Simulation summary

[LAK + Landauer transport] Ti at the Σ9 (114)[1-10] symmetric tilt grain boundary in bcc Mo, Mo-site substitution, solute areal density 4.75 nm⁻² (remark: the same calculation in r2SCAN missed its lab check on pure metals' clean boundaries; may not be converged): ΔγGB (specific resistance change from the clean GB) = 0.024 fΩ m², resistance-area product = 0.983 fΩ m², mean electron reflection probability = 53.8 %, ballistic Landauer conductance per unit area = 0.5476 ×10¹⁵ S/m²
[RPBE//rev-vdW-DF2] Al(CH3)2Cl2* → Al(CH3)2Cl* + Cl* step on the Al-terminated γ-TiAl(110) slab (remark: this method puts whole depositions too far uphill): ΔE_rxn (species adsorbed separately) = 0.20 eV
[PBEsol ΔSCF on r²SCAN+rVV10 geometries] α-cristobalite SiO2 (101) with a trimethylsiloxy grafting density of 2.4 nm⁻² and a surface OH density of 2.4 nm⁻², O atom (in C2HF3O2; bonded to H and C) of reacted CF3COOH (turned into C3H4F3O2 (with CH3 from the slab, on Si)), coverage 0.61 × 10¹⁴ cm⁻² (remark: not checked against measurements; one of several forms of this termination; other products may be lower): change in oxygen 1s binding energy from that of oxygen bonded to hydrogen and carbon in CF3COOH vapor = -2.96 eV
[r²SCAN-D4//ωB97X-D3(BJ)] gaseous TaH3, name: tantalum trihydride (remark: not checked against measurements): vertical IP = 8.02 eV, IE_ad = 7.82 eV, EA_v = 0.80 eV, AEA = 0.97 eV, anion vertical detachment energy = 1.18 eV
[HSE06 ΔSCF on r²SCAN+rVV10 geometries] hydroxyl-covered (0001) face of alpha-Al2O3 bearing 15.3 bridged OH groups per square nanometre, C atom (in C3H7Cl2Si; bonded to 3 H and C) of the adsorbed product of the step O-H* + Si(nPr)Cl3 → O-Si(nPr)Cl2* + HCl, coverage 0.73 × 10¹⁴ cm⁻² (remark: not checked against measurements; the product may have lower forms): core-level C 1s binding-energy shift (relative to C bonded to 3 H and C in gaseous Si(nPr)Cl3) = -1.74 eV
[r²SCAN+rVV10] adsorbed O3 on hydroxylated bixbyite-type Y2O3(111), 3.1 bridging OH/nm², adsorbed without dissociation, 0.52/nm² (remark: the gap nearly closes, so it's sensitive to the cell and method): adsorption-induced deformation energy of the surface = 0.92 eV, energy cost of distorting the adsorbate from its free geometry to its adsorbed geometry = 0.42 eV, interaction term of the adsorption energy, with adsorbate and surface in their deformed geometries = -2.86 eV, dispersion component of the adsorption energy from the nonlocal correlation functional = -0.20 eV, change in zero-point energy upon adsorption = 0.02 eV, highest-frequency harmonic mode of the adsorbate = 1112 1/cm
[PBEsol] P substituting for Al at the Σ7 (321)[-111] symmetric tilt grain boundary in CsCl-type RuAl, one solute atom per 1.00 nm² (remark: not checked against measurements): ΔE_seg for the lowest-energy segregation site, bulk RuAl substitutional reference (negative = attractive) = -0.54 eV
[ωB97M-V/C-PCM//B3LYP-D4] the aqueous cleavage of the Si-O bond of SiF3-OSiF3 (a cluster model of SiO2) by HF with H3O⁺, 3 further explicit waters, etchant at 1 mol/L, its parts already together, an alternative to the lowest path found, associative path (remark: this method missed its lab check): maximum Gibbs energy rise from the reactants or any minimum to a later transition state at 25 °C = 63.7 kJ mol⁻¹
[RPBE ΔSCF on r²SCAN+rVV10 geometries] (0001) face of ruthenium with 25% of its hcp hollows filled by oxygen in a 2×2 superstructure, C atom (bonded to 2 H and 2 C; 1.5 Å above the adsorbate-free surface's top heavy atom) of intact adsorbed butanal, coverage 0.99 × 10¹⁴ cm⁻² (remark: its lab check passed, but had no case like this): BE(C 1s) relative to the Fermi edge with single-line experimental calibration = 284.29 eV
[optB88-vdW//rev-vdW-DF2] reaction Ir(acac)(CO)2* + O* → Ir(CH3C(O)CC(CH3)O)(CO)2* + OH* on Ir(111) precovered with 7.4 O per nm², 1.61 nm² cell, acac: acetylacetonate (remark: the same calculation in rev-vdW-DF2 missed its lab check on clean surfaces' barriers; the clean surface's cell may differ in width): ΔΔE_TS (covered − clean, each vs. gas phase) = 2.40 eV
[B3LYP-D4/C-PCM] the first transition state in the aqueous cleavage of the B-O bond of [B(OH)2F-OSiH3]⁻ (a cluster model of borosilicate glass) by OH⁻, 3 further explicit waters, etchant at 1 mol/L, dissociative path; at this point: B-O breaks (remark: continuum solvation is poor at so high a charge): B–O distance to the leaving group = 2.059 Å, magnitude of the unstable-mode frequency = 236 1/cm
[RPBE] Al adatom on fcc Al(311), non-reconstructed surface (remark: the same calculation in r2SCAN missed its lab check; a lower path may exist; no saddle was resolved above the path's highest minimum; the saddle point is unconfirmed): diffusion barrier Em perpendicular to [0-11] = 0.68 eV, E_act for diffusion across [0-11] (formation energy + hopping barrier) = 0.87 eV